First-principles data

| compound | symmetry | system | functional | remark | result |
|---|---|---|---|---|---|
| WFeB(210) | Pnma, No. 62 | B-terminated, with W beneath | DFT (r2SCAN) | - | surface energy 3.10 J/m2 |
| NZP-type CaTi<sub>4</sub>(PO<sub>4</sub>)<sub>6</sub>(10-14) | - | O-terminated, with Ti<sub>2</sub>O<sub>3</sub>, O and PO beneath, from the bulk band edges | hybrid DFT (HSE06) | - | ionization energy 8.71 eV |
| ordered Sr<sub>0.5</sub>Ca<sub>0.5</sub>Se | P4/nmm, No. 129 | Se interstitial, in the growth that favours it most | r²SCAN+rVV10 with HSE06 band edges | - | formation energy with Fermi level at valence band top (charge +2) 1.14 eV; formation energy with Fermi level at valence band top (charge +1) 1.01 eV; formation energy with Fermi level at valence band top (charge 0) 1.35 eV; formation energy with Fermi level at valence band top (charge -2) 7.44 eV |
| SrThBr<sub>6</sub> | Pmma, No. 51 | H in an interstitial position, in the growth that favours it most | r²SCAN+rVV10 with HSE06 band edges | - | formation energy with Fermi level at valence band top (charge +1) -0.32 eV; formation energy with Fermi level at valence band top (charge 0) 2.73 eV; formation energy with Fermi level at valence band top (charge -1) 4.14 eV |
| pseudowollastonite-type BaGeO<sub>3</sub> | C2/c, No. 15 | Ge interstitial, in the growth that favours it most | r²SCAN with HSE06 band edges | further charges may be stable | formation energy with Fermi level at valence band top (charge +4) -7.24 eV; formation energy with Fermi level at valence band top (charge +3) -5.28 eV; formation energy with Fermi level at valence band top (charge +2) -4.55 eV; formation energy with Fermi level at valence band top (charge +1) -0.66 eV; formation energy with Fermi level at valence band top (charge 0) 3.29 eV; formation energy with Fermi level at valence band top (charge -1) 7.89 eV |
| SrRuO<sub>4</sub>(112) | I4<sub>1</sub>/a, No. 88 | O-terminated, with O beneath, from the bulk band edges | DFT (r2SCAN) | - | ionization energy 5.45 eV |
| ferroelectric KH<sub>2</sub>PO<sub>4</sub> | - | neutral H vacancy, H-rich | DFT (r2SCAN) | - | unrelaxed formation energy 3.12 eV; change of net moment 1 μB |
| Fe<sub>10</sub>O<sub>11</sub>(010) | P-1, No. 2 | terminated by a half-occupied layer of O, with Fe and O beneath | r²SCAN+U | - | tensile surface stress averaged over directions -0.3 N/m |
| Ag<sub>2</sub>CuGeS<sub>4</sub>(101) | I-4, No. 82 | S-terminated, with Cu beneath and, on the other side, Ag-terminated, with S beneath | DFT (r2SCAN) | - | mean surface energy 0.41 J/m²; mean tensile surface stress averaged over directions -0.1 N/m |
| chalcopyrite CuAlS<sub>2</sub>(102) | I-42d, No. 122 | CuAlS<sub>2</sub>-terminated, with CuAlS<sub>2</sub> beneath | DFT (r2SCAN) | - | filled surface states above valence top 0.38 eV; empty surface states below conduction bottom 0.77 eV; tensile surface stress averaged over directions 0.3 N/m |
| Ba3MoO6 | C2/m | (100) surface, ending in 2 O over BaMo, from the bulk band edges | hybrid DFT (HSE06) | - | electron affinity 2.58 eV |
| Mo<sub>3</sub>Al<sub>8</sub>(401) | C2/m, No. 12 | Mo<sub>3</sub>Al<sub>8</sub>-terminated, with Mo<sub>3</sub>Al<sub>8</sub> beneath | DFT (r2SCAN) | - | tensile surface stress averaged over directions 1.3 N/m |